We ran HSE06+rVV10 on r2SCAN+rVV10 geometries on one Fe atom on unsupported monolayer h-BN with one missing B atom (remark: not checked against measurements; leaving the opening costs more) and found that its through-plane migration barrier across the sheet from the landing site is 0.96 eV.
When one Ca atom on free-standing graphene with a 555-777 divacancy is calculated with r2SCAN+rVV10 (remark: not checked against measurements), the through-plane migration barrier across the sheet from the landing site is 8.52 eV.
We ran RPBE on rev-vdW-DF2 geometries on one Co atom on free-standing pristine monolayer 1H-TaS2 (remark: not checked against measurements; assumes that the spin changes freely) and found that its through-plane migration barrier across the sheet from the landing site is 2.38 eV.
When one Zr atom on suspended single-layer 1H-MoS$_{2}$ with a pair of neighbouring V_S in the upper face is calculated with HSE06+rVV10 on r2SCAN+rVV10 geometries (remark: not checked against measurements), the penetration barrier from above, relative to the landing site is 4.07 eV and the crossing barrier from the lower face to the upper face, with the landed adatom as initial state is 1.18 eV.
When one Ti atom on a free-standing trigonal-prismatic (1H) WSe$_{2}$ monolayer lacking one Se atom in the upper face and the Se atom directly beneath it is calculated with rev-vdW-DF2 on r2SCAN+rVV10 geometries (remark: not checked against measurements; leaving the opening costs more), the through-plane migration barrier across the sheet from the landing site is 2.37 eV.
When single Mg atom on freestanding monolayer 1H-WSe$_{2}$ with one W and its six coordinating Se atoms removed is calculated with r2SCAN+rVV10 (remark: not checked against measurements; the empty opening is metastable; the atom falls into the opening, which then holds it; leaving the opening costs more), the through-plane migration barrier across the sheet from the landing site is 0.00 eV.
When one Ir atom on free-standing pristine graphene is calculated with RPBE on r2SCAN+rVV10 geometries (remark: not checked against measurements), the through-plane migration barrier across the sheet from the landing site is 6.48 eV.
When a single Al adatom on free-standing pristine graphene under 6% biaxial tensile strain is calculated with r2SCAN+rVV10 (remark: not checked against measurements), the through-plane migration barrier across the sheet from the landing site is 5.49 eV.
We ran RPBE on r2SCAN+rVV10 geometries on Ta adatom on a free-standing 1T-SnS$_{2}$ monolayer with a nearest-neighbour S divacancy across the layer, one vacancy in the top and one in the bottom face (remark: not checked against measurements; a trap on the path costs more to leave) and found that its through-plane migration barrier across the sheet from the landing site is 0.67 eV.
When one Sb atom on free-standing monolayer 1H-WS2 with O in place of one S of the upper face is calculated with RPBE on r2SCAN+rVV10 geometries (remark: not checked against measurements; assumes that the spin changes freely), the penetration barrier from above, relative to the landing site is 7.76 eV and the crossing barrier from the lower face to the upper face, with the landed adatom as initial state is 7.80 eV.
We ran HSE06+rVV10 on r2SCAN+rVV10 geometries on one Ru atom on free-standing graphene with a six-atom hole (one ring) whose 6 rim atoms each carry one F (remark: not checked against measurements; a trap on the path costs more to leave; the highest hop lies on one face, not in the crossing) and found that its through-plane migration barrier across the sheet from the landing site is 1.53 eV.
When one Al atom on unsupported monolayer h-BN with one missing N atom is calculated with RPBE on r2SCAN+rVV10 geometries (remark: not checked against measurements), the penetration barrier from above, relative to the landing site is 2.67 eV and the crossing barrier from the lower face to the upper face, with the landed adatom as initial state is 2.68 eV.
When one W atom on free-standing monolayer 1H-MoS2 with one S vacancy in the upper face is calculated with RPBE on r2SCAN+rVV10 geometries (remark: not checked against measurements; from below, a trap on the path costs more to leave; assumes that the spin changes freely), the penetration barrier from above, relative to the landing site is 3.22 eV and the crossing barrier from the lower face to the upper face, with the landed adatom as initial state is 2.80 eV.
When one Hf atom on free-standing graphene with a 555-777 divacancy is calculated with rev-vdW-DF2 on r2SCAN+rVV10 geometries (remark: not checked against measurements; assumes that the spin changes freely), the through-plane migration barrier across the sheet from the landing site is 3.41 eV.
We ran RPBE-D3(0) on r2SCAN+rVV10 geometries on S/SiO$_{2}$ (one atom on a pristine free-standing hexagonal bilayer) (remark: r2SCAN+rVV10 missed the one such barrier measured; the atom probably desorbs more easily than it passes; partly strain, at r2SCAN+rVV10's lattice constant) and found that its through-sheet diffusion barrier measured from the landing position is 0.99 eV and its barrier to pass through the sheet from its deepest site is 0.90 eV.
When one Sr atom on suspended single-layer 1H-MoS$_{2}$ containing one Mo vacancy is calculated with rev-vdW-DF2 on r2SCAN+rVV10 geometries (remark: not checked against measurements; leaving the opening costs more), the through-plane migration barrier across the sheet from the landing site is 1.00 eV.
We ran HSE06+rVV10 on r2SCAN+rVV10 geometries on one Bi atom on free-standing monolayer 1H-WSe2 with two neighbouring empty Se columns (remark: not checked against measurements; leaving the opening costs more) and found that its through-plane migration barrier across the sheet from the landing site is 1.90 eV.
We ran rev-vdW-DF2 on r2SCAN+rVV10 geometries on Au adatom on a free-standing 1T-TiS$_{2}$ monolayer with a nearest-neighbour S divacancy across the layer, one vacancy in the top and one in the bottom face (remark: not checked against measurements; the empty opening is metastable; leaving the opening costs more) and found that its through-plane migration barrier across the sheet from the landing site is 1.29 eV.
When one Pb atom on free-standing monolayer 1H-MoSe2 with one Se vacancy in the upper face is calculated with HSE06+rVV10 on r2SCAN+rVV10 geometries (remark: not checked against measurements), the penetration barrier from above, relative to the landing site is 6.38 eV and the crossing barrier from the lower face to the upper face, with the landed adatom as initial state is 4.08 eV.
When one Fe atom on free-standing graphene with a six-atom hole (one ring) whose 6 rim atoms each carry one F is calculated with r2SCAN+rVV10 (remark: not checked against measurements; a trap on the path costs more to leave; assumes that the spin changes freely), the through-plane migration barrier across the sheet from the landing site is 0.74 eV.
We ran HSE06+rVV10 on r2SCAN+rVV10 geometries on single Ga atom on freestanding pristine monolayer 1H-MoTe$_{2}$ (remark: not checked against measurements) and found that its through-plane migration barrier across the sheet from the landing site is 2.20 eV.
When single Mo atom on freestanding 1H-WSe$_{2}$ monolayer with one Se vacancy in the top Se layer is calculated with HSE06+rVV10 on r2SCAN+rVV10 geometries (remark: not checked against measurements; the top is a crossing of two electronic states; from below, a trap on the path costs more to leave), the penetration barrier from above, relative to the landing site is 3.90 eV and the crossing barrier from the lower face to the upper face, with the landed adatom as initial state is 1.06 eV.
When Bi single atom on a free-standing 1H-MoS$_{2}$ monolayer with a single O-for-S substitution in the top S layer is calculated with HSE06+rVV10 on r2SCAN+rVV10 geometries (remark: not checked against measurements; assumes that the spin changes freely), the penetration barrier from above, relative to the landing site is 6.61 eV and the crossing barrier from the lower face to the upper face, with the landed adatom as initial state is 6.47 eV.
When one Ta atom on free-standing monolayer 1H-MoSe2 with two Se vacancies, one in each face and as close as they can be is calculated with HSE06+rVV10 on r2SCAN+rVV10 geometries (remark: not checked against measurements; leaving the opening costs more), the through-plane migration barrier across the sheet from the landing site is 1.77 eV.